Simulation summary

We ran ωB97X-D3(BJ) on the formation of Al(SiH3)(CH3)2 from AlH(CH3)2 and SiH2 via gas-phase insertion and found that its reaction entropy at 298 K and 1 bar is -139.8 J/(mol K) and its zero-point contribution to the reaction enthalpy is 16.4 kJ/mol.
We ran ωB97X-D3(BJ) on the metathesis reaction WOCl4 + Al(CH3)3 → WO(CH3)Cl3 + Al(CH3)2Cl in the gas phase and found that its reaction entropy at 298 K and 1 bar is 13.5 J/(mol K) and its zero-point contribution to the reaction enthalpy is 4.8 kJ/mol.
We ran ωB97X-D3(BJ) on the metathesis reaction In(CH3)3 + SiH2Cl2 → In(CH3)2Cl + SiH2ClCH3 in the gas phase and found that its reaction entropy at 298 K and 1 bar is -5.6 J/(mol K) and its zero-point contribution to the reaction enthalpy is 4.5 kJ/mol.
When the gas-phase reaction HfCl4 + SiF(OH)(OSiH3)2 → Hf(OSiF(OSiH3)2)Cl3 + HCl (second reactant: a molecular model of a silanol beside a fluoride; surface modeled: silica) is calculated with ωB97X-D3(BJ), the reaction entropy at 298 K and 1 bar is -52.0 J/(mol K) and the zero-point contribution to the reaction enthalpy is -7.4 kJ/mol.
We ran ωB97X-D3(BJ) on the formation of Cu(SiH2I) from CuI and SiH2 via gas-phase insertion and found that its reaction entropy at 298 K and 1 bar is -137.0 J/(mol K) and its zero-point contribution to the reaction enthalpy is 15.1 kJ/mol.
When the gas-phase reaction WCl5 + Si(OCH3)(OSiH3)3 → W(OSi(OSiH3)3)Cl4 + CH3Cl (second reactant: a molecular model of a methoxy group; surface modeled: silica) is calculated with ωB97X-D3(BJ), the reaction entropy at 298 K and 1 bar is -43.6 J/(mol K) and the zero-point contribution to the reaction enthalpy is -0.9 kJ/mol.
When the gas-phase protolysis TiI4 + (CH3)3CNH2 → Ti((CH3)3CNH)I3 + HI is calculated with ωB97X-D3(BJ), the reaction entropy at 298 K and 1 bar is -3.1 J/(mol K) and the zero-point contribution to the reaction enthalpy is -16.2 kJ/mol.
We ran ωB97X-D3(BJ) on the gas-phase oxidative addition Rh(C2H4)(acac) + Si2H6 → Rh(C2H4)(SiH3)2(acac) (acac: acetylacetonate) (remark: the bond is only partly broken in the product) and found that its reaction entropy at 298 K and 1 bar is -175.3 J/(mol K) and its zero-point contribution to the reaction enthalpy is 10.8 kJ/mol.
We ran ωB97X-D3(BJ) on the gas-phase reaction MoOCl4 + SiH(OSiH3)3 → MoH(O)Cl3 + SiCl(OSiH3)3 (second reactant: a molecular model of a hydride; surface modeled: silica) and found that its reaction entropy at 298 K and 1 bar is 36.5 J/(mol K) and its zero-point contribution to the reaction enthalpy is -1.6 kJ/mol.
We ran ωB97X-D3(BJ) on the gas-phase insertion SiH2Cl2 + SiH2 → SiH2ClSiH2Cl and found that its reaction entropy at 298 K and 1 bar is -152.1 J/(mol K) and its zero-point contribution to the reaction enthalpy is 14.8 kJ/mol.
When the gas-phase oxidative addition Ni(PF3)3 + SiH4 → NiH(SiH3)(PF3)3 is calculated with ωB97X-D3(BJ) (remark: a species has a lower, rearranged form; a species is a high-lying triplet, not what would really form), the reaction entropy at 298 K and 1 bar is -121.2 J/(mol K) and the zero-point contribution to the reaction enthalpy is -2.0 kJ/mol.
We ran ωB97X-D3(BJ) on the gas-phase reaction between MoOCl4 and BH3 yielding the addition product MoH(BH2O)Cl4 (remark: a species has a lower, rearranged form) and found that its reaction entropy at 298 K and 1 bar is -117.1 J/(mol K) and its zero-point contribution to the reaction enthalpy is 11.4 kJ/mol.
When the metathesis reaction RhCl(CO)2 + SiH(CH3)3 → RhH(CO)2 + SiCl(CH3)3 in the gas phase is calculated with ωB97X-D3(BJ), the reaction entropy at 298 K and 1 bar is 7.3 J/(mol K) and the zero-point contribution to the reaction enthalpy is -4.0 kJ/mol.
When the gas-phase reaction Si(CH3)3(N(CH3)2) + Si(NH2)4 → Si(CH3)3(NH2) + Si(NH2)3(N(CH3)2) (second reactant: a molecular model of an amino group; surface modeled: silicon nitride) is calculated with ωB97X-D3(BJ), the reaction entropy at 298 K and 1 bar is 15.2 J/(mol K) and the zero-point contribution to the reaction enthalpy is -1.3 kJ/mol.
We ran ωB97X-D3(BJ) on the Nb((CH3)3CN)(N(CH3)2)3 + H2O → Nb((CH3)3CNH)(N(CH3)2)3(OH) addition channel in the gas phase and found that its reaction entropy at 298 K and 1 bar is -155.9 J/(mol K) and its zero-point contribution to the reaction enthalpy is 11.7 kJ/mol.
We ran ωB97X-D3(BJ) on the gas-phase oxidative addition of HCl to Ru(dmbd)(CO)2 to give RuH(dmbd)Cl(CO)2 (dmbd: 2,3-dimethylbutadiene) (remark: a species has a lower, rearranged form; the path may end in a higher isomer of the product) and found that its reaction entropy at 298 K and 1 bar is -156.2 J/(mol K) and its zero-point contribution to the reaction enthalpy is 10.1 kJ/mol.
We ran ωB97X-D3(BJ) on the gas-phase abstraction Pt(CH3)2(cod) + H → Pt(CH2)(CH3)(cod) + H2 (cod: 1,5-cyclooctadiene) and found that its reaction entropy at 298 K and 1 bar is 23.6 J/(mol K) and its zero-point contribution to the reaction enthalpy is -8.0 kJ/mol.
We ran ωB97X-D3(BJ) on the gas-phase reaction MoF6 + cyclo[NHSiH2NHSiH2] → Mo(cyclo[NSiH2NHSiH2])F5 + HF (second reactant: a molecular model of a silazane ring of two Si; surface modeled: silicon nitride) (remark: a structure keeps a stray imaginary mode) and found that its reaction entropy at 298 K and 1 bar is -3.4 J/(mol K) and its zero-point contribution to the reaction enthalpy is -6.6 kJ/mol.
When the gas-phase ligand exchange MoO2F2 + Si2H6 → MoH(O)2F + SiH3SiH2F is calculated with ωB97X-D3(BJ), the reaction entropy at 298 K and 1 bar is 23.7 J/(mol K) and the zero-point contribution to the reaction enthalpy is 0.3 kJ/mol.
When the metathesis reaction Si(CH3)4 + AlH3 → SiH(CH3)3 + AlH2(CH3) in the gas phase is calculated with ωB97X-D3(BJ), the reaction entropy at 298 K and 1 bar is 39.6 J/(mol K) and the zero-point contribution to the reaction enthalpy is 2.6 kJ/mol.
When the gas-phase protolysis TiBr4 + H2O2 → Ti(OOH)Br3 + HBr is calculated with ωB97X-D3(BJ), the reaction entropy at 298 K and 1 bar is 1.0 J/(mol K) and the zero-point contribution to the reaction enthalpy is -9.2 kJ/mol.
When the gas-phase reaction Al(CH3CH(CH3)O)(CH3)2 + Si(OH)(NH2)3 → Al(CH3CH(CH3)O)(OSi(NH2)3)(CH3) + CH4 (second reactant: a molecular model of a silanol on nitride; surface modeled: silicon nitride) is calculated with ωB97X-D3(BJ) (remark: the new group bends back onto the metal, which a surface may not allow), the reaction entropy at 298 K and 1 bar is -80.9 J/(mol K) and the zero-point contribution to the reaction enthalpy is 5.4 kJ/mol.
When the metathesis reaction MoO2Br2 + Zn(C2H5)2 → MoO2(C2H5)Br + Zn(C2H5)Br in the gas phase is calculated with ωB97X-D3(BJ), the reaction entropy at 298 K and 1 bar is 5.7 J/(mol K) and the zero-point contribution to the reaction enthalpy is 0.6 kJ/mol.
When the gas-phase ligand exchange Rh(C2H4)2Cp + Al(CH3)3 → Rh(C2H4)2(CH3) + Al(CH3)2Cp is calculated with ωB97X-D3(BJ), the reaction entropy at 298 K and 1 bar is 11.9 J/(mol K) and the zero-point contribution to the reaction enthalpy is -1.8 kJ/mol.
We ran ωB97X-D3(BJ) on RhCl3 + SiCl3 → RhCl2 + SiCl4 (abstraction, gas phase) (remark: a ground state's spin is unsure) and found that its reaction entropy at 298 K and 1 bar is -31.1 J/(mol K) and its zero-point contribution to the reaction enthalpy is 2.1 kJ/mol.
We ran ωB97X-D3(BJ) on the formation of Sc(SiCl3)Cl2 from ScCl3 and SiCl2 via gas-phase insertion and found that its reaction entropy at 298 K and 1 bar is -161.2 J/(mol K) and its zero-point contribution to the reaction enthalpy is 5.1 kJ/mol.
We ran ωB97X-D3(BJ) on the gas-phase reaction MoOF4 + SiH3OH → Mo(OSiH3)(OH)F4 (second reactant: a molecular model of a lone silanol, in its smallest model; surface modeled: silica) and found that its reaction entropy at 298 K and 1 bar is -161.4 J/(mol K) and its zero-point contribution to the reaction enthalpy is 5.5 kJ/mol.
We ran ωB97X-D3(BJ) on the gas-phase oxidative addition Pt(CH3)2 + SiH4 → PtH(SiH3)(CH3)2 (remark: a species has a lower, rearranged form; the bond is only partly broken in the product) and found that its reaction entropy at 298 K and 1 bar is -128.9 J/(mol K) and its zero-point contribution to the reaction enthalpy is 8.2 kJ/mol.
We ran ωB97X-D3(BJ) on the gas-phase ligand exchange Pt(acac)2 + Si2H6 → PtH(acac) + CH3C(O)CHC(CH3)OSiH2SiH3 (acac: acetylacetonate) and found that its reaction entropy at 298 K and 1 bar is 73.8 J/(mol K) and its zero-point contribution to the reaction enthalpy is -3.2 kJ/mol.
When the gas-phase reaction Al(CH3)3 + SiF(OSiH3)3 → Al(CH3)2F + Si(CH3)(OSiH3)3 (second reactant: a molecular model of a fluoride; surface modeled: silica) is calculated with ωB97X-D3(BJ), the reaction entropy at 298 K and 1 bar is -1.8 J/(mol K) and the zero-point contribution to the reaction enthalpy is 3.9 kJ/mol.
When the gas-phase reaction Si(CH3)2(N(CH3)2)2 + SiH3NHSiH3 → Si(CH3)2(N(CH3)2)(N(SiH3)2) + HN(CH3)2 (second reactant: a molecular model of an imide bridge; surface modeled: silicon nitride) is calculated with ωB97X-D3(BJ), the reaction entropy at 298 K and 1 bar is -17.4 J/(mol K) and the zero-point contribution to the reaction enthalpy is 5.6 kJ/mol.
When the metathesis reaction ScBr3 + Zn(C2H5)2 → Sc(C2H5)Br2 + Zn(C2H5)Br in the gas phase is calculated with ωB97X-D3(BJ), the reaction entropy at 298 K and 1 bar is 10.9 J/(mol K) and the zero-point contribution to the reaction enthalpy is -3.0 kJ/mol.